First-principles data

r2SCAN meta-GGA predicts that AuAsTe in No. 62 has a density of states within about 0.4 eV of the Fermi level of 0.264 states/eV per atom.
HISS gives the (010) surface of Ta2SnO6 in C2/m (5.8 Å film) a calculated smallest direct gap of 4.397 eV.
BLYP predicts that the (10-11) surface plane of BaMg2Ag2Ga2 in No. 166 (thickness t = 11.6 Å) (remark: doubtful: it includes the strain energy of another functional's geometry) has a surface energy of 0.68 J/m².
MACE-MPA-0 (machine-learned potential) gives ScTaO4 in No. 4 a lowest optical phonon at the zone centre (negative if imaginary) of 105.2 cm⁻¹.
r²SCAN+rVV10 gives Co substituting for Al in K2H2AlOF5 in No. 63 (1-in-4 replacement) (remark: doubtful: it relaxed to a cell whose proportions differ from the given one's by over 8%) a substitution energy of 6.85 eV.
r²SCAN+rVV10 gives the (100) surface plane of CaPd4In2 in No. 136 (thickness t = 7.8 Å) a surface energy of 1.41 J/m².
DFT-LDA predicts that the (001) surface plane of RbCuTe3 in No. 15 (thickness t = 15.4 Å) has a work function of 4.95 eV.
r2SCAN meta-GGA predicts that Rb3NbSeSTe2 in No. 8 has a mean electron effective mass of 1.06 electron masses.
BEEF-vdW gives HfTa2Nb3N6 in P-6m2 a density of states within about 0.4 eV of the Fermi level of 0.231 states/eV per atom.
OFR2 predicts that a neutral Xe interstitial in PtRh2S4 in I41/amd (28-atom cell, from the pure elements) (remark: doubtful: it includes the strain energy of another functional's geometry) has a formation energy of 6.88 eV.
r2SCAN meta-GGA gives Rb2Cs2Au8AsP3 in C222 a median energy of the optical transitions of 2.928 eV and an energy of mixing from RbCsAu4P2 and RbCsAu4As2 in the I-4m2 structure of 1.060 meV/atom.
TPSS predicts that Sb substituting for Sn (site 1 of 2) in MgSnO2 in No. 25 (1-in-6 replacement) (remark: doubtful: it includes the strain energy of another functional's geometry) has a substitution energy of 1.46 eV.
r²SCAN+rVV10 predicts that B substituting for Al in InGa3Al2P6 in C222 (1 in 4) has a calculated widest gap near the Fermi level of 1.502 eV and a calculated gap between filled and empty levels of 1.502 eV.
GGA-PBEsol predicts that In substituting for Al (site 2 of 3) in La2Au3AgAl4 in No. 21 (1-in-12 replacement) has a density of states within about 0.4 eV of the Fermi level of 0.544 states/eV per atom.
r2SCAN meta-GGA gives vanadium substituting for W in β-WB in No. 63 (1-in-14 replacement) a density of states within about 0.4 eV of the Fermi level of 0.366 states/eV per atom.
r2SCAN meta-GGA gives a neutral Mn vacancy in MnB2GeO6 in No. 148 (simulation box of 40 atoms) a net spin moment of the cell of 13 μB and a largest spin moment on one atom of 3.926 μB.